{"formula": "gas-phase ligand exchange MoCp2Cl2 + SiH3N(CH3)2 → Mo(N(CH3)2)Cp2Cl + SiH3Cl", "xc": "r²SCAN-D4//ωB97X-D3(BJ)", "remark": "not checked against measurements; part of the path wasn't followed, so the barrier may be higher", "H(TS) − ΣH(isolated starting reactants) at 298 K for step 1 of 2 on the singlet path [kJ mol⁻¹]": 137.3}
{"formula": "CO adsorbed on the Al(CH3)-precovered (4.0 nm⁻²), Al/Rh-terminated RhAl(110) surface", "case": "slab area 1.01 × 10⁻¹⁴ cm² per cell", "xc": "optB88-vdW//rev-vdW-DF2", "remark": "the same calculation in rev-vdW-DF2 missed its lab check on clean surfaces", "binding energy to the surface (negative if bound) [eV]": -1.81, "change in adsorbate binding energy from the clean surface (positive = weakened, negative = strengthened) [eV]": 0.01}
{"formula": "POF3* → PF2O* + F* on Rh(100)", "xc": "harmonic transition-state theory on RPBE//rev-vdW-DF2", "log10 of the reverse rate coefficient in s⁻¹ per surface site at 300 °C, for unit coverages of the reacting species": 3.8, "log10 of the reactive sticking probability at 300 °C": -7.8}
{"formula": "bixbyite In2O3", "sg": "Ia-3", "case": "Hf on In's site next to Mg on In's site, charge +1, spin 1/2, on the In site with 6 O at a mean 2.18 Å and the In site with 6 O at a mean 2.19 Å, about C1 symmetry, nucleus: Hf with 6 O at 2.04 to 2.18 Å, part of the defect, 4.98 Å from the atom with the most spin", "xc": "r²SCAN on HSE06 geometries", "net unpaired spin inside the atomic Voronoi polyhedron [electrons]": 0.000}
{"formula": "CuAu-I ordered In0.5Ga0.5As", "case": "Sn_In–v_Ga complex, ordered model with indium and gallium on alternate (001) planes (actual alloy mostly disordered), defect charge -2", "xc": "r²SCAN", "Ga Bader charge (one atom, 3.5 Å from the defect center) [e]": 0.64, "In Bader charge (one atom, 3.6 Å from the defect center) [e]": 0.67, "As Bader charge (one atom, 4.0 Å from the defect center) [e]": -0.55, "As Bader charge (one atom, 4.5 Å from the defect center) [e]": -0.69, "⟨q_Bader⟩ over 2 In atoms at 4.5 Å from the defect centre [e]": 0.67, "⟨q_Bader⟩ over 2 In atoms at 5.4 Å from the defect centre [e]": 0.67}
{"formula": "transition state of the gas-phase ligand exchange Ti(N(CH3)2)4 + SiH2Cl2 → TiH(N(CH3)2)3 + SiHCl2N(CH3)2", "case": "reaction step 1 of 2 on the singlet potential energy surface", "xc": "ωB97X-D3(BJ)", "Ti–N separation for the bond that undergoes scission in the reaction [angstrom]": 2.13, "Mayer bond order of the Ti–N bond broken in the reaction": 0.50, "Si–H separation for the bond that undergoes scission in the reaction [angstrom]": 1.56, "Mayer bond order of the Si–H bond broken in the reaction": 0.64, "r(Ti–H) for the bond made in the reaction [angstrom]": 1.99, "Mayer bond order of the Ti–H bond formed in the reaction": 0.27}
{"formula": "monoclinic HfO2", "sg": "P2_1/c, no. 14", "case": "Si_Hf–Si_Hf complex, charge +1, spin 1/2, about C1 symmetry, nucleus: O with 3 Hf at 2.07 to 2.17 Å and 1 O at 2.13 Å, 2.13 Å from the atom with the most spin", "xc": "r²SCAN on HSE06 geometries", "remark": "in a test radical the isotropic part was over 25% off the all-electron value", "¹⁷O A_iso [MHz]": -92.5, "¹⁷O anisotropic HFCC A_aniso (A∥ = A_iso + 2A_aniso) [MHz]": -71.6}
{"formula": "alpha-Al2O3", "sg": "R-3c, no. 167", "case": "Y_Al–v_Al complex, charge 0, spin 1/2, about C1 symmetry, nucleus: O with 3 Al at 1.87 to 1.98 Å, with the most spin", "xc": "HSE06", "remark": "a lower, rearranged state exists", "p-orbital spin population in the atom's PAW sphere [electrons]": 0.661}
{"formula": "P21/c HfO2 with 6.25% of the cations replaced by Y and 3.12% by W", "case": "fully relaxed Hf29Y2WO64 supercell, one special quasi-random structure", "xc": "r²SCAN", "remark": "not checked against measurements", "calculated bandgap (counting any defect levels) [eV]": 2.79}
{"formula": "zinc-blende GaAs", "sg": "F-43m, no. 216", "case": "Be_Ga–Si_Ga complex, charge 0, Cs symmetry, local vibrational mode: the highest of 6", "xc": "r²SCAN", "KE(defect Be)/KE(mode)": 0.93, "proportion of the vibrational mode's kinetic energy carried by an As neighbour 2.28 Å away from the Be of the defect (greater share of 2 such neighbours)": 0.03, "mode kinetic energy fraction on As at 2.28 Å from the defect Be atom (lower value of 2 such neighbors)": 0.03, "angle of the mode eigenvector to a ⟨110⟩ axis at the defect's beryllium atom [deg]": 0}
{"formula": "gas-phase ligand exchange NiCl2 + Al(N(CH3)2)3 → Ni(N(CH3)2)Cl + Al(N(CH3)2)2Cl", "xc": "r²SCAN-D4//ωB97X-D3(BJ)", "remark": "not checked against measurements", "ΔH_rxn at 298 K [kJ mol⁻¹]": -33.9}
{"formula": "β-Si3N4", "case": "vanadium atom occupying a Si lattice site, charge -2, spin 3/2, about Cs symmetry, nucleus: Si with 4 N at 1.63 to 1.76 Å, 2.95 Å from the atom with the most spin, mean of 2 alike", "xc": "r²SCAN on HSE06 geometries", "net unpaired spin inside the atomic Voronoi polyhedron [electrons]": 0.043}
{"formula": "reaction [Y(C6H6O7)(H2O)5]⁺(aq) ⇌ [Y(C6H5O7)(H2O)5](aq) + H⁺(aq)", "case": "ligand, in any protonation state: citrate", "xc": "r²SCAN-D4/SMD//B3LYP-D4 with no outer waters and a literature proton hydration energy", "remark": "the same calculation in ωB97M-V/SMD missed its lab check; the method's mean absolute error on like measurements is 4.0 log units", "acidity constant pK_a at 25 °C": 2.2}
{"formula": "In-Ga-O in the amorphous phase (In:Ga at. ratio 1:2)", "case": "O atom (bonded to 3 Ga; 3.68 Å from the defect) at interstitial H (charge -1; as a hydroxyl; nearest metals Ga at 2.4 Å, Ga at 2.5 Å, Ga at 2.5 Å, In at 2.9 Å and Ga at 3.2 Å)", "xc": "HSE06 on r²SCAN geometries", "remark": "such values missed their lab check; a learned potential made the glass; metals trap two of the electrons, and in HSE06 such forms are almost never as stable as charge +1", "¹⁷O quadrupole coupling constant (C_Q) [MHz]": 5.47}
{"formula": "amorphous In-Ga-Zn oxide (In:Ga:Zn = 2:3:1)", "case": "O atom (neighbours Ga at 1.91 Å (which has 4 O), Ga at 2.12 Å (4 O), In at 2.15 Å (5 O), In at 2.57 Å (6 O); 2.4 Å from the defect) at an O vacancy (charge 0; the missing O was bonded to 2 In and 2 Ga; nearest metals In at 1.9 Å, Ga at 1.9 Å, Ga at 2.4 Å, In at 2.4 Å and In at 3.6 Å)", "xc": "r²SCAN ΔSCF", "remark": "not checked against measurements; a learned potential made the glass", "O 1s core-level binding energy shift relative to the O average in the defect-free film [eV]": 0.22}
{"formula": "In-Ga-O in the amorphous phase (In:Ga at. ratio 2:1)", "case": "O atom (bonded to 2 In and 2 Ga; to 1 In and 2 Ga without the defect; 2.59 Å from the defect) at an O vacancy holding one H (charge -1; as H on metal; the missing O was bonded to 2 In and 1 Ga; nearest metals Ga at 1.5 Å, In at 2.0 Å, In at 2.6 Å, In at 3.2 Å and Ga at 3.2 Å)", "xc": "HSE06 on r²SCAN geometries", "remark": "such values missed their lab check; a learned potential made the glass; it may ionize in a larger cell; metals trap two of the electrons, and in HSE06 such forms are almost never as stable as charge +1", "¹⁷O quadrupole coupling constant (C_Q) [MHz]": -2.29}